Calculated properties

Formula, Symmetry, Functional, Computed band-gap energy [eV]
VTi2HfN4, No. 8, HSE06 hybrid DFT, 0.0
C7H6N4O, No. 2, r2SCAN+rVV10, 2.2